Computed values

CsNa2Li4B7O14 (P-1) by r2SCAN => formation energy -2.51 eV per atom
Zn₁₃In (Fm3̄c) by r2SCAN => Zn 3d projected DOS at the Fermi level (states/eV per Zn atom) 0.004, In 5s projected DOS at the Fermi level (states/eV per In atom) 0.10, In 5p projected DOS at the Fermi level (states/eV per In atom) 0.31